Calculated properties

## Zn2SiGeN4 [Pc]
PET-MAD-S 1.6 (machine-learned potential) results
incompressibility: 191 GPa

## barium strontium gold arsenide (BaSrAuAs) [F-43m]
WC results
conduction-band effective mass: 0.13 mₑ

## ordered Ge0.9Si0.1 [R3m]
MS-B86bl results
m_h* (harmonic average over directions): 0.070 mₑ

## Zr3Pt2 intermetallic [P-3m1]
r2SCAN results
electronic density of states near the Fermi level (within about 0.2 eV): 0.947 states/eV per atom

## Ti2Mo2GeSi [P4mm]
MACE-MPA-0 (machine-learned potential) results
remark: without LO-TO splitting
highest-frequency Γ mode without LO–TO splitting: 326 1/cm

## Na2CdSnSe2S2 [C2]
r2SCAN+D3(BJ) results
remark: doubtful: it includes the strain energy of another functional's geometry
ΔH_f: -0.94 eV per atom

## Cu2Sn intermetallic [P4/nmm]
r2SCAN results
ab-plane electron-phonon resistivity at 300 K: 5.963 μΩ-cm
phonon-limited electrical resistivity ρ_c at 300 K: 7.298 μΩ-cm
λ: 0.362
electronic mean free path at T = 300 K: 13.75 nm

## Cd4LaY intermetallic [F-43m], fixed Mg4LaY cell
r2SCAN+SOC results
electronic density of states near the Fermi level (within about 0.2 eV): 0.787 states/eV per atom

## Mo2RuNi intermetallic [Pmmm]
MACE-MPA-0 (machine-learned potential) results
wavenumber of the lowest-lying optical phonon at the Brillouin zone centre (negative if imaginary): 93.98 1/cm

## Ga2AlN3 [P31m]
LDA results
volume per atom: 10.8 Å³/atom

## ordered W0.4Mo0.6 [R-3m]
r2SCAN results
wavenumber of the lowest-lying optical phonon at the Brillouin zone centre (negative if imaginary): 162.6 1/cm

## tantalum tungsten molybdenum carbide (TaWMo2C4) [Pmm2]
HSE06 results
electronic density of states near the Fermi level (within about 0.2 eV): 0.297 states/eV per atom